DFT results

DFT-r2SCAN predicts that Mg4In3Bi in Pmma has a plasma frequency ωp of 6.29 eV, a root-mean-square Fermi velocity of 9.29 ×10⁵ m/s, a bulk resistivity × electron mean free path of 12.3 ×10⁻¹⁶ Ω m², a minimum plasma frequency of 5.79 eV, an ωp,max of 6.54 eV and a ρ × λ (best axis) of 11.6 ×10⁻¹⁶ Ω m².
DFT-r2SCAN gives CaAg4Ga2 in P42/mnm a plasma frequency ωp of 5.23 eV, a root-mean-square Fermi velocity of 7.62 ×10⁵ m/s, a bulk resistivity × electron mean free path of 14.6 ×10⁻¹⁶ Ω m², a minimum plasma frequency of 5.06 eV, an ωp,max of 5.57 eV and a ρ × λ (best axis) of 13.5 ×10⁻¹⁶ Ω m².
DFT-r2SCAN gives Ba3Ga2Ge3 in Cmcm a plasma frequency ωp of 1.87 eV, a root-mean-square Fermi velocity of 3.74 ×10⁵ m/s, a bulk resistivity × electron mean free path of 55.7 ×10⁻¹⁶ Ω m², a minimum plasma frequency of 1.17 eV, an ωp,max of 2.61 eV and a ρ × λ (best axis) of 30.0 ×10⁻¹⁶ Ω m².
DFT-r2SCAN predicts that Nb5Ru6In in P2/m has a plasma frequency ωp of 3.02 eV, a root-mean-square Fermi velocity of 2.58 ×10⁵ m/s, a bulk resistivity × electron mean free path of 15.3 ×10⁻¹⁶ Ω m², a minimum plasma frequency of 2.38 eV, an ωp,max of 3.82 eV and a ρ × λ (best axis) of 9.92 ×10⁻¹⁶ Ω m².
DFT-r2SCAN predicts that TiFeNiIr in Pmmm has a plasma frequency ωp of 4.62 eV, a root-mean-square Fermi velocity of 4.42 ×10⁵ m/s, a bulk resistivity × electron mean free path of 11.2 ×10⁻¹⁶ Ω m², a minimum plasma frequency of 4.28 eV, an ωp,max of 4.94 eV and a ρ × λ (best axis) of 10.1 ×10⁻¹⁶ Ω m².
DFT-r2SCAN predicts that V2MnPd8 in C2/m has a plasma frequency ωp of 3.08 eV, a root-mean-square Fermi velocity of 3.01 ×10⁵ m/s, a bulk resistivity × electron mean free path of 18.8 ×10⁻¹⁶ Ω m², a minimum plasma frequency of 2.89 eV, an ωp,max of 3.43 eV and a ρ × λ (best axis) of 15.9 ×10⁻¹⁶ Ω m².
DFT-r2SCAN predicts that Hf4Zr3 in P6_3/m has a plasma frequency ωp of 3.60 eV, a root-mean-square Fermi velocity of 4.07 ×10⁵ m/s, a bulk resistivity × electron mean free path of 16.6 ×10⁻¹⁶ Ω m², a minimum plasma frequency of 3.34 eV, an ωp,max of 4.07 eV and a ρ × λ (best axis) of 12.3 ×10⁻¹⁶ Ω m².
DFT-r2SCAN gives V6PtGa5 in Immm a plasma frequency ωp of 3.03 eV, a root-mean-square Fermi velocity of 3.81 ×10⁵ m/s, a bulk resistivity × electron mean free path of 22.0 ×10⁻¹⁶ Ω m², a minimum plasma frequency of 2.81 eV, an ωp,max of 3.28 eV and a ρ × λ (best axis) of 18.8 ×10⁻¹⁶ Ω m².
DFT-r2SCAN gives SrMg9Cu3 in C2/m a plasma frequency ωp of 4.79 eV, a root-mean-square Fermi velocity of 6.15 ×10⁵ m/s, a bulk resistivity × electron mean free path of 14.5 ×10⁻¹⁶ Ω m², a minimum plasma frequency of 4.44 eV, an ωp,max of 5.13 eV and a ρ × λ (best axis) of 13.2 ×10⁻¹⁶ Ω m².
DFT-r2SCAN predicts that Sc2ZrCu3Al3 in Amm2 has a plasma frequency ωp of 3.17 eV, a root-mean-square Fermi velocity of 3.58 ×10⁵ m/s, a bulk resistivity × electron mean free path of 18.6 ×10⁻¹⁶ Ω m², a minimum plasma frequency of 2.33 eV, an ωp,max of 4.31 eV and a ρ × λ (best axis) of 10.3 ×10⁻¹⁶ Ω m².
DFT-r2SCAN predicts that ScCuAuIn in F-43m has a plasma frequency ωp of 5.14 eV, a root-mean-square Fermi velocity of 6.85 ×10⁵ m/s and a bulk resistivity × electron mean free path of 13.4 ×10⁻¹⁶ Ω m².
DFT-r2SCAN predicts that Pt2Ag3Au3 in Immm has a plasma frequency ωp of 6.32 eV, a root-mean-square Fermi velocity of 8.36 ×10⁵ m/s, a bulk resistivity × electron mean free path of 11.0 ×10⁻¹⁶ Ω m², a minimum plasma frequency of 6.09 eV, an ωp,max of 6.57 eV and a ρ × λ (best axis) of 9.90 ×10⁻¹⁶ Ω m².
r2SCAN+U+rVV10 gives LiTl3Mn2Br9 in P-3m1 a plasma frequency ωp of 0.97 eV, a root-mean-square Fermi velocity of 3.07 ×10⁵ m/s, a bulk resistivity × electron mean free path of 165 ×10⁻¹⁶ Ω m², a minimum plasma frequency of 0.71 eV, an ωp,max of 1.08 eV and a ρ × λ (best axis) of 136 ×10⁻¹⁶ Ω m².
r2SCAN+U+rVV10 predicts that W2NI8 in P-1 has a plasma frequency ωp of 0.92 eV, a root-mean-square Fermi velocity of 2.28 ×10⁵ m/s, a bulk resistivity × electron mean free path of 142 ×10⁻¹⁶ Ω m², a minimum plasma frequency of 0.69 eV, an ωp,max of 1.09 eV and a ρ × λ (best axis) of 103 ×10⁻¹⁶ Ω m².
DFT-r2SCAN predicts that TaMn2Fe5 in I4/mmm has a plasma frequency ωp of 3.12 eV, a root-mean-square Fermi velocity of 2.74 ×10⁵ m/s, a bulk resistivity × electron mean free path of 15.6 ×10⁻¹⁶ Ω m², a minimum plasma frequency of 1.62 eV, an ωp,max of 3.64 eV and a ρ × λ (best axis) of 11.8 ×10⁻¹⁶ Ω m².
DFT-r2SCAN predicts that Hf6IrIn2 in P-62m has a plasma frequency ωp of 3.45 eV, a root-mean-square Fermi velocity of 3.40 ×10⁵ m/s, a bulk resistivity × electron mean free path of 15.3 ×10⁻¹⁶ Ω m², a minimum plasma frequency of 1.88 eV, an ωp,max of 5.35 eV and a ρ × λ (best axis) of 7.09 ×10⁻¹⁶ Ω m².
DFT-r2SCAN gives La3Pt4Zn4 in Immm a plasma frequency ωp of 3.60 eV, a root-mean-square Fermi velocity of 4.59 ×10⁵ m/s, a bulk resistivity × electron mean free path of 18.4 ×10⁻¹⁶ Ω m², a minimum plasma frequency of 2.75 eV, an ωp,max of 4.33 eV and a ρ × λ (best axis) of 13.3 ×10⁻¹⁶ Ω m².
r2SCAN+rVV10 gives La5GeS4 in I4/m a plasma frequency ωp of 4.21 eV, a root-mean-square Fermi velocity of 6.55 ×10⁵ m/s, a bulk resistivity × electron mean free path of 18.6 ×10⁻¹⁶ Ω m², a minimum plasma frequency of 4.03 eV, an ωp,max of 4.56 eV and a ρ × λ (best axis) of 16.0 ×10⁻¹⁶ Ω m².
r2SCAN+rVV10 gives rock-salt erbium antimonide in Fm-3m a plasma frequency ωp of 2.47 eV, a root-mean-square Fermi velocity of 7.70 ×10⁵ m/s and a bulk resistivity × electron mean free path of 63.3 ×10⁻¹⁶ Ω m².
DFT-r2SCAN gives BaNiPdSb2 in I-4m2 a plasma frequency ωp of 4.43 eV, a root-mean-square Fermi velocity of 6.24 ×10⁵ m/s, a bulk resistivity × electron mean free path of 16.1 ×10⁻¹⁶ Ω m², a minimum plasma frequency of 4.20 eV, an ωp,max of 4.85 eV and a ρ × λ (best axis) of 15.0 ×10⁻¹⁶ Ω m².
DFT-r2SCAN gives Fe3Ni in I4/mmm a plasma frequency ωp of 6.57 eV, a root-mean-square Fermi velocity of 6.16 ×10⁵ m/s, a bulk resistivity × electron mean free path of 8.83 ×10⁻¹⁶ Ω m², a minimum plasma frequency of 6.51 eV, an ωp,max of 6.68 eV and a ρ × λ (best axis) of 8.58 ×10⁻¹⁶ Ω m².
DFT-r2SCAN predicts that Sr2Ca3Mg4 in P-3m1 has a plasma frequency ωp of 4.01 eV, a root-mean-square Fermi velocity of 4.96 ×10⁵ m/s, a bulk resistivity × electron mean free path of 16.1 ×10⁻¹⁶ Ω m², a minimum plasma frequency of 3.90 eV, an ωp,max of 4.23 eV and a ρ × λ (best axis) of 14.9 ×10⁻¹⁶ Ω m².
DFT-r2SCAN gives Zr5Si3S in P6_3/mcm a plasma frequency ωp of 2.60 eV, a root-mean-square Fermi velocity of 3.75 ×10⁵ m/s, a bulk resistivity × electron mean free path of 28.9 ×10⁻¹⁶ Ω m², a minimum plasma frequency of 2.29 eV, an ωp,max of 3.13 eV and a ρ × λ (best axis) of 20.2 ×10⁻¹⁶ Ω m².
DFT-r2SCAN predicts that AgAu3Zn4 in R-3m has a plasma frequency ωp of 8.67 eV, a root-mean-square Fermi velocity of 14.1 ×10⁵ m/s, a bulk resistivity × electron mean free path of 9.39 ×10⁻¹⁶ Ω m², a minimum plasma frequency of 8.25 eV, an ωp,max of 8.88 eV and a ρ × λ (best axis) of 8.96 ×10⁻¹⁶ Ω m².
DFT-r2SCAN gives Mn4SnS8 in R-3m a plasma frequency ωp of 2.27 eV, a root-mean-square Fermi velocity of 2.98 ×10⁵ m/s, a bulk resistivity × electron mean free path of 30.8 ×10⁻¹⁶ Ω m², a minimum plasma frequency of 2.18 eV, an ωp,max of 2.32 eV and a ρ × λ (best axis) of 28.6 ×10⁻¹⁶ Ω m².
DFT-r2SCAN predicts that Ca4Ag2AuZn in R-3m has a plasma frequency ωp of 5.30 eV, a root-mean-square Fermi velocity of 5.84 ×10⁵ m/s, a bulk resistivity × electron mean free path of 11.4 ×10⁻¹⁶ Ω m², a minimum plasma frequency of 5.13 eV, an ωp,max of 5.38 eV and a ρ × λ (best axis) of 11.1 ×10⁻¹⁶ Ω m².
DFT-r2SCAN gives WCrB2 in I-4m2 a plasma frequency ωp of 2.34 eV, a root-mean-square Fermi velocity of 2.73 ×10⁵ m/s, a bulk resistivity × electron mean free path of 26.5 ×10⁻¹⁶ Ω m², a minimum plasma frequency of 2.02 eV, an ωp,max of 2.49 eV and a ρ × λ (best axis) of 23.4 ×10⁻¹⁶ Ω m².
DFT-r2SCAN gives Co2Rh3Pt4 in C2/m a plasma frequency ωp of 4.64 eV, a root-mean-square Fermi velocity of 3.68 ×10⁵ m/s, a bulk resistivity × electron mean free path of 9.98 ×10⁻¹⁶ Ω m², a minimum plasma frequency of 4.20 eV, an ωp,max of 5.11 eV and a ρ × λ (best axis) of 8.71 ×10⁻¹⁶ Ω m².
DFT-r2SCAN gives Sc2PdPtGa4 in Amm2 a plasma frequency ωp of 4.23 eV, a root-mean-square Fermi velocity of 5.58 ×10⁵ m/s, a bulk resistivity × electron mean free path of 16.0 ×10⁻¹⁶ Ω m², a minimum plasma frequency of 3.75 eV, an ωp,max of 4.88 eV and a ρ × λ (best axis) of 12.0 ×10⁻¹⁶ Ω m².
DFT-r2SCAN predicts that NiCu4Zn in C2/m has a plasma frequency ωp of 6.70 eV, a root-mean-square Fermi velocity of 7.32 ×10⁵ m/s, a bulk resistivity × electron mean free path of 8.23 ×10⁻¹⁶ Ω m², a minimum plasma frequency of 6.13 eV, an ωp,max of 6.98 eV and a ρ × λ (best axis) of 7.58 ×10⁻¹⁶ Ω m².
DFT-r2SCAN predicts that MnFeRhAl in P-4m2 has a plasma frequency ωp of 2.81 eV, a root-mean-square Fermi velocity of 2.83 ×10⁵ m/s, a bulk resistivity × electron mean free path of 24.0 ×10⁻¹⁶ Ω m², a minimum plasma frequency of 2.55 eV, an ωp,max of 2.94 eV and a ρ × λ (best axis) of 20.4 ×10⁻¹⁶ Ω m².
DFT-r2SCAN predicts that AmHg2Cd in Fm-3m has a plasma frequency ωp of 3.51 eV, a root-mean-square Fermi velocity of 4.99 ×10⁵ m/s and a bulk resistivity × electron mean free path of 21.5 ×10⁻¹⁶ Ω m².